Computed values

We ran DFT (r2SCAN) on Ti3TaRh2 (P4/mmm, No. 123) and found that its per-atom electron population of the occupied Ti(3d) states is 2.8, its occupied Ti 3d band center relative to the Fermi level is -2.23 eV, its per-atom electron population of the occupied Ta(5d) states is 4.1, its occupied Ta 5d band center relative to the Fermi level is -1.85 eV, its per-atom electron population of the occupied Rh(4d) states is 8.3 and its occupied Rh 4d band center relative to the Fermi level is -3.53 eV. When Rb3ReH8 (I-42m, No. 121) is calculated with DFT (r2SCAN), the per-atom electron population of the occupied Rb(4p) states is 6.0, the occupied Rb 4p band centre relative to the VBM is -12.10 eV, the per-atom electron population of the occupied Re(5d) states is 6.3, the occupied Re 5d band centre relative to the VBM is -2.71 eV, the per-atom electron population of the occupied H(1s) states is 1.3 and the occupied H 1s band centre relative to the VBM is -3.65 eV. When ordered Cd0.5Zn0.5Te (Cm, No. 8) is calculated with r2SCAN+rVV10, the per-atom electron population of the occupied Cd(4d) states is 10, the occupied Cd 4d band centre relative to the VBM is -8.43 eV, the per-atom electron population of the occupied Zn(3d) states is 10, the occupied Zn 3d band centre relative to the VBM is -6.86 eV, the per-atom electron population of the occupied Te(5s) states is 1.9 and the occupied Te 5s band centre relative to the VBM is -11.03 eV. We ran DFT (r2SCAN) on LaPt4CuGa2 (R-3m, No. 166) and found that its per-atom electron population of the occupied Cu(3d) states is 9.7, its occupied Cu 3d band center relative to the Fermi level is -2.64 eV, its per-atom electron population of the occupied Ga(4s) states is 1.2, its occupied Ga 4s band center relative to the Fermi level is -7.30 eV, its per-atom electron population of the occupied Ga(4p) states is 2.3 and its occupied Ga 4p band center relative to the Fermi level is -4.05 eV. When La3CoC4 (C2/m, No. 12) is calculated with DFT (r2SCAN), the per-atom electron population of the occupied C(2p) states is 3.1 and the occupied C 2p band center relative to the Fermi level is -4.77 eV. When K5Pr4Si4O16F (I-4, No. 82) is calculated with DFT (r2SCAN), the per-atom electron population of the occupied K(3p) states is 5.9, the occupied K 3p band centre relative to the VBM is -11.31 eV, the per-atom electron population of the occupied Pr(5d) states is 1.2, the occupied Pr 5d band centre relative to the VBM is -2.40 eV, the per-atom electron population of the occupied Si(3p) states is 0.9 and the occupied Si 3p band centre relative to the VBM is -3.31 eV. We ran DFT (r2SCAN) on Ta3Ge (I-4, No. 82) and found that its per-atom electron population of the occupied Ta(5d) states is 4.0, its occupied Ta 5d band center relative to the Fermi level is -2.24 eV, its per-atom electron population of the occupied Ge(4s) states is 1.3, its occupied Ge 4s band center relative to the Fermi level is -9.94 eV, its per-atom electron population of the occupied Ge(4p) states is 3.1 and its occupied Ge 4p band center relative to the Fermi level is -3.98 eV. When Cs2TlLuF6 (Fm-3m, No. 225) is calculated with DFT (r2SCAN), the per-atom electron population of the occupied Lu(5d) states is 1.1, the occupied Lu 5d band centre relative to the VBM is -3.48 eV, the per-atom electron population of the occupied Lu(4f) states is 14, the occupied Lu 4f band centre relative to the VBM is -1.29 eV, the per-atom electron population of the occupied F(2p) states is 5.7 and the occupied F 2p band centre relative to the VBM is -2.96 eV. When GaC3NH12 (R3m) is calculated with r2SCAN+rVV10, the per-atom electron population of the occupied N(2p) states is 3.1, the occupied N 2p band centre relative to the VBM is -4.02 eV, the per-atom electron population of the occupied H(1s) states is 0.8, the occupied H 1s band centre relative to the VBM is -3.10 eV, the per-atom electron population of the occupied Ga(4s) states is 1.0 and the occupied Ga 4s band centre relative to the VBM is -4.49 eV. When Ca2Au2Al6Si3 (I4mm) is calculated with DFT (r2SCAN), the per-atom electron population of the occupied Au(5d) states is 9.5, the occupied Au 5d band center relative to the Fermi level is -6.35 eV, the per-atom electron population of the occupied Al(3p) states is 2.2, the occupied Al 3p band center relative to the Fermi level is -4.44 eV, the per-atom electron population of the occupied Si(3p) states is 3.3 and the occupied Si 3p band center relative to the Fermi level is -4.00 eV. When Cr5Rh6Ga (Immm, No. 71) is calculated with DFT (r2SCAN), the per-atom electron population of the occupied Ga(4p) states is 2.3 and the occupied Ga 4p band center relative to the Fermi level is -3.73 eV. We ran r2SCAN+rVV10 on C36H34N2 (P-1, No. 2) and found that its per-atom electron population of the occupied C(2p) states is 2.8, its occupied C 2p band centre relative to the VBM is -5.57 eV, its per-atom electron population of the occupied H(1s) states is 0.7, its occupied H 1s band centre relative to the VBM is -6.31 eV, its per-atom electron population of the occupied N(2p) states is 3.0 and its occupied N 2p band centre relative to the VBM is -6.35 eV.